formula; space group; case; functional; remark; energy of formation [eV per atom]
SrMgSe2; R-3m, #166; -; PBEsol+D3; -; -1.75
Sc2FeSe4; Fd-3m, #227; -; DFT (LDA); doubtful: it includes the strain energy of another functional's geometry; -1.19
LaScAl2O6; R32, #155; -; DFT (LDA); -; -3.66
Al2NP; Ima2, #46; -; DFT-PBEsol; -; -0.73
Sn2ZrSiGe4; Pm; -; PET-OMat-S (machine-learned potential); -; 0.18
ThZr2O6; P-31m, #162; -; BLYP; doubtful: it includes the strain energy of another functional's geometry; -3.71
Ti4CdAlC2; P-6m2; -; DFT-r2SCAN; doubtful: it includes the strain energy of another functional's geometry; -0.74
Sn2SSe; R-3m, #166; -; DFT-PBEsol; -; -0.45
InGaBi2; P4/mmm, #123; -; DFT-PBE; -; 0.07
GaAl2Sb3; P-3m1, #164; -; PET-OMat-S (machine-learned potential); -; 0.08
MoCrC2Te2; P2/m; -; DFT (LDA); doubtful: it includes the strain energy of another functional's geometry; 0.75
W2Se3Te; Imm2, #44; Imm2 order with 36% unlike pairs; optB88-vdW; -; -0.38